- Ag2SiS3 [P21/c], Pt substituting for Ag (4-fold site), 6.25% Pt: AM05 M_tot per cell 1 μ_B, largest local spin magnetic moment μ_spin 0.398 μ_B
- SrCaHgP2 [Cmc21], sodium on the strontium site (NaSr), on 1 of 6 sublattice sites: DFT-HSE06 calculated widest gap in the density of states around E_F 1.139 eV, calculated gap between the highest occupied and lowest unoccupied levels 0.000 eV
- HfPd6Ag [P4/mmm], magnesium on the silver site (MgAg), on 1 of 4 sublattice sites: HSE12s density of states N(E) averaged over approximately E_F ± 0.4 eV 0.452 states/eV per atom
- Hf2Ir2Co2InGa [P-4m2], thallium on the indium site (TlIn), on 1 of 4 sublattice sites: PET-OMat-S (machine-learned potential) substitutional energy 1.20 eV
- TiMo2NbC4 [C2/m]: DFT-HSE06 calculated band gap 0.00 eV
- Ra2Bi3SbO12 [C2]: DFT-PBEsol (remark: doubtful: the cell isn't fully relaxed) reciprocal of the direction-averaged inverse hole effective mass 2.632 m_0, ΔE_mix vs. P-31m RaBi2O6 and P-31m RaSb2O6 2.015 meV/atom
- Sc3In2Al3N8 [P2/m], neutral missing indium atom (VIn) (site 2 of 2), 32-atom supercell, elemental reference states: PET-OMat-S+D3(BJ) (machine-learned potential) formation energy E_f 4.53 eV
- Mg2MnCl6, neutral magnesium-on-chlorine antisite (MgCl) (next to 2 Mg and 1 Mn) in a sheet, periodic cell with 27 atoms: TASK (remark: doubtful) electron affinity χ 2.70 eV
- CuAsO2 [P-1], ultrathin sheet, layer count 2: LDA+U calculated lowest direct band-gap energy E_dir 1.830 eV
- NbPdZn2 [P4/mmm], (110) surface, 6.1 Å film: PBEsol+DMFT largest local d moment surviving at long times in the paramagnet 0.387 μ_B, largest instantaneous d-shell magnetic moment 1.880 μ_B, mass enhancement factor 1.175
- Sc3Ir2Co [P-3m1]: DFT-PBEsol (remark: doubtful: the average over energy may be far from the value at the Fermi level itself, and can even change the other way) spin polarisation in the vicinity of the Fermi level 14.23 %
- Cd2Hg2ZnS5 (010) surface [Cm], 4.1 Å thick film: SOGGA electron affinity χ 3.94 eV
- TiMo4S8Se2 [Cm]: r2SCAN+D3(BJ) calculated band gap 0.00 eV
- ScAl5N6 [P-4m2], neutral missing nitrogen atom (VN) (site 2 of 3), 48-atom supercell, elemental reference states: DFT-r2SCAN formation energy E_f 6.11 eV
- Mg2Zn3Ga4 [Fmmm], indium on the gallium site (InGa), on 1 of 16 sublattice sites: DFT-HSE06 substitutional energy 0.11 eV
- Sr2Pd3 [Cmce]: MACE-MPA-0 (machine-learned potential) (remark: without LO-TO splitting) ω_max(Γ) 202 cm⁻¹